First-principles data

With LDA, we obtain for α-MoCl3 (biaxially strained by -3.6% in the (001) plane) a maximum atom-resolved spin moment of 1.369 μB. With PBEsol, we obtain for AgLuS2 (I41/amd) (+1.6% biaxial (100) strain at constant perpendicular cell length) a directional harmonic mean hole mass ⟨1/mh*⟩⁻¹ of 0.491 m0, a strain energy of 4.942 meV/atom and a ⟨σ∥⟩ (tension positive) of 2.342 GPa. Calculations on Al4P3As (Amm2) (biaxially strained by -1% in the (001) plane) with GW (G₀W₀@PBE) (remark: doubtful: the step to a band edge, which was taken from another method's bands, may not hold here) yield a calculated bandgap of 1.98 eV. Calculations on HfTe2 (P-3m1) with LDA yield a density of states within about 0.2 eV of the Fermi energy of 0.310 states/eV per atom and a mean magnitude of the group velocity on the Fermi surface of 5.235 10⁵ m/s. Calculations on CrTi2Cs3F12 (Amm2) with PBEsol yield a density of 4.042 g cm⁻³, a mean distance to the closest neighbouring atom of 2.113 Å, a lattice parameter a of 3.969 Å, a unit-cell parameter b of 16.63 Å, a lattice parameter c of 9.639 Å and a mean distance between the titanium site and the 6 closest atoms of 1.948 Å. Calculations on stage-1 RbC8 (keeping the KC8 lattice) with PBE yield a mean distance to the closest neighbouring atom of 1.615 Å and a mean distance between the rubidium site and the 12 closest atoms of 3.055 Å. Calculations on lanarkite-type MoPb2O5 (+2% [010] uniaxial strain) with revPBE yield a calculated direct band gap of 3.059 eV. With PET-MAD-S 1.6 (machine-learned potential), we obtain for ZnCuMg (Imma) (biaxially strained by -1.6% in the (001) plane) a strain energy of 3.740 meV/atom and a ⟨σ∥⟩ (tension positive) of -2.625 GPa.